Calculated properties

* NdGa3 (space group Pm-3m): r2SCAN formation energy -0.51 eV atom⁻¹
* Hf4Cr2BN (space group P-3m1): r2SCAN (remark: doubtful: it includes the strain energy of another functional's geometry) formation energy -0.37 eV atom⁻¹
* RuPtS₄ (space group Cmmm, orthorhombic): SCAN (remark: doubtful: it includes the strain energy of another functional's geometry) formation energy -0.25 eV atom⁻¹
* YScInN₃ (space group I4mm, tetragonal): PET-OMAD-S (machine-learned potential) formation energy -1.21 eV atom⁻¹
* Er₂SmFe₂In₄ (space group P-1, triclinic): PBE formation energy -0.18 eV atom⁻¹
* Ta₂O₅ (space group C2/m, monoclinic): PBEsol formation energy -2.90 eV atom⁻¹; vs measured: Ta2O5 (phase not stated): formation enthalpy -2090 kJ/mol, or -3.09 eV/atom (298 K)
* TiMo₃CN₃ (space group P3m1, trigonal): vdW-DF-cx formation energy -1.03 eV atom⁻¹
* Ga2NAs (space group P-4m2): PBE formation energy -0.09 eV atom⁻¹
* GeSc2SeTe3 (space group Imm2): PET-OMat-S (machine-learned potential) formation energy -0.89 eV atom⁻¹
* SnGe15 (space group P3m1): PBEsol formation energy 0.02 eV atom⁻¹
* V₂MnRu (space group P4/mmm, tetragonal): SevenNet-l3i5 (machine-learned potential) formation energy -0.34 eV atom⁻¹
* AgInO₂ (space group R-3m, rhombohedral): MACE-MPA-0 (machine-learned potential) formation energy -1.06 eV atom⁻¹
* Co₄HfTiGe₄ (space group Cmmm, orthorhombic): PBEsol formation energy -0.42 eV atom⁻¹
* B₅P₃N₂ (space group R3m, rhombohedral): LDA formation energy -0.44 eV atom⁻¹
* TbPrFe2Si4 (space group Immm): PBE formation energy -0.47 eV atom⁻¹
* Mg₅S₂Se₂Te (space group I-4m2, tetragonal): PET-OMat-S (machine-learned potential) formation energy -1.22 eV atom⁻¹